1. gas-phase protolysis Pt(acac)2 + CH3CH(CH3)OH → Pt(CH3CH(CH3)O)(acac) + Hacac, Hacac: acetylacetone (enol), acac: acetylacetonate: ωB97M-V//ωB97X-D3(BJ) (remark: this method missed its lab check on activation energies; the saddle lies below the separated products) enthalpy barrier at 298 K with respect to the free reactants on the singlet potential energy surface 94.7 kJ/mol